Calculated properties

HSE06 hybrid DFT gives a Fe_i center in 4H-silicon carbide (4H polytype, charge 0, spin 1, about C3v symmetry, nucleus: C with 1 Fe at 1.83 Å and 4 Si at 1.84 to 2.05 Å, 1.83 Å from the atom with the most spin) a principal ¹³C hyperfine coupling constant of smallest magnitude of 0.60 MHz, a middle principal component of the carbon-13 HFC tensor (ordered by magnitude) of 0.60 MHz, a largest-magnitude principal value of the ¹³C hyperfine tensor of -11.9 MHz and a core-polarization contribution to the ¹³C isotropic hyperfine coupling constant of -13.2 MHz.